{"compound": "hexagonal La2O3", "system": "Cr_La defect, charge 0, spin 3/2, about Cs symmetry, nucleus: La with 7 O at 2.37 to 2.78 Å, 3.9 Å from the atom with the most spin, mean of 2 alike", "method": "HSE", "remark": "hardly checked against measurements for such a metal; the isotropic part lacks core polarization", "principal ¹³⁹La hyperfine value (smallest in size) [MHz]": -0.90, "principal ¹³⁹La hyperfine value (middle in size) [MHz]": -1.25, "principal ¹³⁹La hyperfine value (largest in size) [MHz]": -1.87}
{"compound": "monoclinic ZrO2", "space_group": "P21/c", "system": "C_O-La_Zr associate, charge 0, spin 1/2, on the O site with 4 Zr at a mean 2.21 Å, about C1 symmetry, nucleus: La with 6 O at 2.25 to 2.46 Å and 1 C at 2.57 Å, part of the defect, 2.57 Å from the atom with the most spin", "method": "HSE", "remark": "the isotropic part lacks core polarization", "principal ¹³⁹La hyperfine value (smallest in size) [MHz]": -8.92, "principal ¹³⁹La hyperfine value (middle in size) [MHz]": -13.7, "principal ¹³⁹La hyperfine value (largest in size) [MHz]": 39.1}